monoclinic niobium trisulphide (P2₁/m, #11)
functional: r²SCAN+rVV10
zz component of the Nb electric-field-gradient tensor in its principal axis system: 4.53 ×10²¹ V/m²
(V_xx − V_yy)/V_zz at the Nb site: 0.15
abs(C_Q) for Nb: 35.1 MHz
highest-frequency Nb NQR line: 5.84 MHz

monoclinic calcium zinc plutonium oxide (Ca₂ZnPuO₆) (P2₁/c, #14)
functional: r²SCAN+U
zz component of the Ca electric-field-gradient tensor in its principal axis system: -2.30 ×10²¹ V/m²
(V_xx − V_yy)/V_zz at the Ca site: 0.55
abs(C_Q) for Ca: 2.27 MHz
highest-frequency Ca NQR line: 0.471 MHz
zz component of the Zn electric-field-gradient tensor in its principal axis system: 3.93 ×10²¹ V/m²
(V_xx − V_yy)/V_zz at the Zn site: 0.14

Ti2MnIr2CuGa2 (P-4m2)
functional: r²SCAN
zz component of the Ga electric-field-gradient tensor in its principal axis system: -3.44 ×10²¹ V/m²
(V_xx − V_yy)/V_zz at the Ga site: 0.42
abs(C_Q) for Ga: 14.2 MHz
highest-frequency Ga NQR line: 7.31 MHz

orthorhombic CoBaOS (Cmcm, #63)
functional: r²SCAN
zz component of the Ba electric-field-gradient tensor in its principal axis system: -6.04 ×10²¹ V/m²
(V_xx − V_yy)/V_zz at the Ba site: 0.22
abs(C_Q) for Ba: 34.5 MHz
highest-frequency Ba NQR line: 17.4 MHz
zz component of the Co electric-field-gradient tensor in its principal axis system: -2.77 ×10²¹ V/m²
(V_xx − V_yy)/V_zz at the Co site: 0.10

cubic strontium manganese aluminum oxide (Sr₂MnAlO₆) (Fm3̄m, #225)
functional: r²SCAN+U
zz component of the Sr electric-field-gradient tensor in its principal axis system: 0.00 ×10²¹ V/m²
zz component of the Mn electric-field-gradient tensor in its principal axis system: 0.00 ×10²¹ V/m²
zz component of the Al electric-field-gradient tensor in its principal axis system: 0.00 ×10²¹ V/m²
zz component of the O electric-field-gradient tensor in its principal axis system: 5.84 ×10²¹ V/m²
(V_xx − V_yy)/V_zz at the O site: 0.00
abs(C_Q) for O: 3.61 MHz

NaSr4B3N6 (Im-3m)
functional: r²SCAN
zz component of the Na electric-field-gradient tensor in its principal axis system: 0.00 ×10²¹ V/m²
zz component of the Sr electric-field-gradient tensor in its principal axis system: -6.86 ×10²¹ V/m²
(V_xx − V_yy)/V_zz at the Sr site: 0.00
abs(C_Q) for Sr: 50.6 MHz
highest-frequency Sr NQR line: 8.43 MHz
zz component of the B electric-field-gradient tensor in its principal axis system: -3.57 ×10²¹ V/m²

CuAuF6 (P21/c)
functional: r²SCAN+U
zz component of the Cu electric-field-gradient tensor in its principal axis system: 23.5 ×10²¹ V/m²
(V_xx − V_yy)/V_zz at the Cu site: 0.21
abs(C_Q) for Cu: 125 MHz
highest-frequency Cu NQR line: 62.9 MHz

CaAu3Si2 (C2/m)
functional: r²SCAN
zz component of the Ca electric-field-gradient tensor in its principal axis system: 0.95 ×10²¹ V/m²
(V_xx − V_yy)/V_zz at the Ca site: 0.49
abs(C_Q) for Ca: 0.938 MHz
highest-frequency Ca NQR line: 0.196 MHz